crystal; symmetry; case; functional; result
Y2GeI2; R-3m, no. 166; temperature: 900, bands: hse06, carriers: electrons, doping: 19; AMSET without the carriers' screening of phonons (r2SCAN's bands fitted to HSE06's, with spin-orbit coupling); "mobility of electrons at 900 K by AMSET 18 cm²/(V s); mobility of electrons at 900 K by AMSET along the second-best axis 27 cm²/(V s); share of polar phonons in the pure crystal's scattering of electrons at 900 K 94 %; rate at which polar phonons scatter electrons in the pure crystal at 900 K 211.5 per ps; mobility with 10¹⁹ electrons per cm³ at 900 K by AMSET 17 cm²/(V s); conductivity with 10¹⁹ electrons per cm³ at 900 K by AMSET 47 S/cm"
YAgCu4O8; I-4, no. 82; temperature: 900, bands: hse06, carriers: electrons, doping: 19; AMSET without the carriers' screening of phonons (r2SCAN's bands fitted to HSE06's, with spin-orbit coupling); "mobility of electrons at 900 K by AMSET 5 cm²/(V s); mobility of electrons at 900 K by AMSET along the second-best axis 6 cm²/(V s); share of polar phonons in the pure crystal's scattering of electrons at 900 K 90 %; rate at which polar phonons scatter electrons in the pure crystal at 900 K 128.2 per ps; mobility with 10¹⁹ electrons per cm³ at 900 K by AMSET 5 cm²/(V s); conductivity with 10¹⁹ electrons per cm³ at 900 K by AMSET 7 S/cm"
AgCuSc2Te4; P3m1, no. 156; temperature: 900, bands: hse06, carriers: electrons, doping: 19; AMSET without the carriers' screening of phonons (r2SCAN's bands fitted to HSE06's, with spin-orbit coupling); "mobility of electrons at 900 K by AMSET 11 cm²/(V s); mobility of electrons at 900 K by AMSET along the second-best axis 16 cm²/(V s); share of polar phonons in the pure crystal's scattering of electrons at 900 K 91 %; rate at which polar phonons scatter electrons in the pure crystal at 900 K 183.3 per ps; mobility with 10¹⁹ electrons per cm³ at 900 K by AMSET 10 cm²/(V s); conductivity with 10¹⁹ electrons per cm³ at 900 K by AMSET 18 S/cm"
LiMoO2; P-1, no. 2; temperature: 900, bands: hse06, carriers: electrons, doping: 19; AMSET without the carriers' screening of phonons (r2SCAN's bands fitted to HSE06's, with spin-orbit coupling); "mobility of electrons at 900 K by AMSET 2 cm²/(V s); mobility of electrons at 900 K by AMSET along the second-best axis 1 cm²/(V s); share of polar phonons in the pure crystal's scattering of electrons at 900 K 93 %; rate at which polar phonons scatter electrons in the pure crystal at 900 K 431.3 per ps; mobility with 10¹⁹ electrons per cm³ at 900 K by AMSET 2 cm²/(V s); conductivity with 10¹⁹ electrons per cm³ at 900 K by AMSET 4 S/cm"
KBaYMoO6; F-43m, no. 216; temperature: 900, bands: hse06, carriers: electrons, doping: 19; AMSET without the carriers' screening of phonons (r2SCAN's bands fitted to HSE06's, with spin-orbit coupling); "mobility of electrons at 900 K by AMSET 3 cm²/(V s); mobility of electrons at 900 K by AMSET along the second-best axis 3 cm²/(V s); share of polar phonons in the pure crystal's scattering of electrons at 900 K 100 %; rate at which polar phonons scatter electrons in the pure crystal at 900 K 720.9 per ps; mobility with 10¹⁹ electrons per cm³ at 900 K by AMSET 3 cm²/(V s); conductivity with 10¹⁹ electrons per cm³ at 900 K by AMSET 5 S/cm"
Sr2SbI; R-3m, no. 166; temperature: 900, bands: hse06, carriers: electrons, doping: 19; AMSET without the carriers' screening of phonons (r2SCAN's bands fitted to HSE06's, with spin-orbit coupling); "mobility of electrons at 900 K by AMSET 10 cm²/(V s); mobility of electrons at 900 K by AMSET along the second-best axis 10 cm²/(V s); share of polar phonons in the pure crystal's scattering of electrons at 900 K 97 %; rate at which polar phonons scatter electrons in the pure crystal at 900 K 397.8 per ps; mobility with 10¹⁹ electrons per cm³ at 900 K by AMSET 10 cm²/(V s); conductivity with 10¹⁹ electrons per cm³ at 900 K by AMSET 16 S/cm"
2H-WTe2; P63/mmc; temperature: 900, bands: hse06, carriers: electrons, doping: 19; AMSET without the carriers' screening of phonons (r2SCAN's bands fitted to HSE06's, without spin-orbit coupling); "mobility of electrons at 900 K by AMSET 144 cm²/(V s); mobility of electrons at 900 K by AMSET along the second-best axis 161 cm²/(V s); share of polar phonons in the pure crystal's scattering of electrons at 900 K 70 %; rate at which polar phonons scatter electrons in the pure crystal at 900 K 15.2 per ps; mobility with 10¹⁹ electrons per cm³ at 900 K by AMSET 89 cm²/(V s); conductivity with 10¹⁹ electrons per cm³ at 900 K by AMSET 142 S/cm"
Si2Te3; C2/m, no. 12; temperature: 900, bands: hse06, carriers: electrons, doping: 19; AMSET without the carriers' screening of phonons (r2SCAN's bands fitted to HSE06's, with spin-orbit coupling); "mobility of electrons at 900 K by AMSET 8 cm²/(V s); mobility of electrons at 900 K by AMSET along the second-best axis 3 cm²/(V s); share of polar phonons in the pure crystal's scattering of electrons at 900 K 88 %; rate at which polar phonons scatter electrons in the pure crystal at 900 K 174.7 per ps; mobility with 10¹⁹ electrons per cm³ at 900 K by AMSET 6 cm²/(V s); conductivity with 10¹⁹ electrons per cm³ at 900 K by AMSET 10 S/cm"
NaMoO2; P-1, no. 2; temperature: 900, bands: hse06, carriers: electrons, doping: 19; AMSET without the carriers' screening of phonons (r2SCAN's bands fitted to HSE06's, with spin-orbit coupling); "mobility of electrons at 900 K by AMSET 2 cm²/(V s); mobility of electrons at 900 K by AMSET along the second-best axis 1 cm²/(V s); share of polar phonons in the pure crystal's scattering of electrons at 900 K 94 %; rate at which polar phonons scatter electrons in the pure crystal at 900 K 347.8 per ps; mobility with 10¹⁹ electrons per cm³ at 900 K by AMSET 2 cm²/(V s); conductivity with 10¹⁹ electrons per cm³ at 900 K by AMSET 3 S/cm"
PtI2; R-3, no. 148; -; AMSET without the carriers' screening of phonons (r2SCAN's bands fitted to HSE06's, with spin-orbit coupling); "mobility of electrons at 900 K by AMSET 4 cm²/(V s); Seebeck coefficient with 10¹⁹ electrons per cm³ at 900 K by AMSET -555 μV/K; mobility of electrons at 900 K by AMSET along the second-best axis 4 cm²/(V s); rate at which polar phonons scatter electrons in the pure crystal at 900 K 122.7 per ps; share of polar phonons in the pure crystal's scattering of electrons at 900 K 86 %; conductivity with 10¹⁹ electrons per cm³ at 900 K by AMSET 5 S/cm"
B-V2O5; -; temperature: 900, carriers: electrons, doping: 19; AMSET, without screening, in r2SCAN with spin-orbit coupling; "mobility of electrons at 900 K by AMSET 2 cm²/(V s); Seebeck coefficient with 10¹⁹ electrons per cm³ at 900 K by AMSET -536 μV/K; peak power factor with electrons at 900 K by AMSET 7.8 μW/(cm K²)"
BaCu2O4; I4_1/a, no. 88; temperature: 900, bands: hse06, carriers: electrons, doping: 19; AMSET without the carriers' screening of phonons (r2SCAN's bands fitted to HSE06's, with spin-orbit coupling); "mobility of electrons at 900 K by AMSET 0.0 cm²/(V s); mobility of electrons at 900 K by AMSET along the second-best axis 0.0 cm²/(V s); share of polar phonons in the pure crystal's scattering of electrons at 900 K 93 %; rate at which polar phonons scatter electrons in the pure crystal at 900 K 387.4 per ps; mobility with 10¹⁹ electrons per cm³ at 900 K by AMSET 0.0 cm²/(V s); conductivity with 10¹⁹ electrons per cm³ at 900 K by AMSET 1 S/cm"
TaCu3Po4; P-43m, no. 215; temperature: 900, bands: hse06, carriers: electrons, doping: 19; AMSET without the carriers' screening of phonons (r2SCAN's bands fitted to HSE06's, with spin-orbit coupling); "mobility of electrons at 900 K by AMSET 22 cm²/(V s); mobility of electrons at 900 K by AMSET along the second-best axis 22 cm²/(V s); share of polar phonons in the pure crystal's scattering of electrons at 900 K 79 %; rate at which polar phonons scatter electrons in the pure crystal at 900 K 48.6 per ps; mobility with 10¹⁹ electrons per cm³ at 900 K by AMSET 17 cm²/(V s); conductivity with 10¹⁹ electrons per cm³ at 900 K by AMSET 27 S/cm"
La3BiO7; Cmcm; temperature: 900, bands: hse06, carriers: electrons, doping: 19; AMSET without the carriers' screening of phonons (r2SCAN's bands fitted to HSE06's, with spin-orbit coupling); "mobility of electrons at 900 K by AMSET 3 cm²/(V s); mobility of electrons at 900 K by AMSET along the second-best axis 2 cm²/(V s); share of polar phonons in the pure crystal's scattering of electrons at 900 K 99 %; rate at which polar phonons scatter electrons in the pure crystal at 900 K 767.8 per ps; mobility with 10¹⁹ electrons per cm³ at 900 K by AMSET 3 cm²/(V s); conductivity with 10¹⁹ electrons per cm³ at 900 K by AMSET 4 S/cm"
MgPo; F-43m, no. 216; -; AMSET without the carriers' screening of phonons (r2SCAN's bands fitted to HSE06's, with spin-orbit coupling); "mobility of electrons at 900 K by AMSET 185 cm²/(V s); peak power factor with electrons at 900 K by AMSET 4.9 μW/(cm K²); Seebeck coefficient with 10¹⁹ electrons per cm³ at 900 K by AMSET -154 μV/K; peak figure of merit with electrons at 900 K for an assumed lattice 0.35; mobility of electrons at 900 K by AMSET along the second-best axis 185 cm²/(V s); rate at which polar phonons scatter electrons in the pure crystal at 900 K 83.0 per ps"
Cd2Te3O8; C2, no. 5; -; AMSET without the carriers' screening of phonons (r2SCAN's bands fitted to HSE06's, with spin-orbit coupling); "mobility of electrons at 900 K by AMSET 1 cm²/(V s); peak power factor with electrons at 900 K by AMSET 0.9 μW/(cm K²); Seebeck coefficient with 10¹⁹ electrons per cm³ at 900 K by AMSET -459 μV/K; peak figure of merit with electrons at 900 K for an assumed lattice 0.08; mobility of electrons at 900 K by AMSET along the second-best axis 1 cm²/(V s); rate at which polar phonons scatter electrons in the pure crystal at 900 K 1301.0 per ps"
Ag2ZnO2; P2_1/c, no. 14; -; AMSET without the carriers' screening of phonons (r2SCAN's bands fitted to HSE06's, with spin-orbit coupling); "mobility of electrons at 900 K by AMSET 15 cm²/(V s); peak power factor with electrons at 900 K by AMSET 6.7 μW/(cm K²); Seebeck coefficient with 10¹⁹ electrons per cm³ at 900 K by AMSET -359 μV/K; peak figure of merit with electrons at 900 K for an assumed lattice 0.42; mobility of electrons at 900 K by AMSET along the second-best axis 14 cm²/(V s); rate at which polar phonons scatter electrons in the pure crystal at 900 K 206.4 per ps"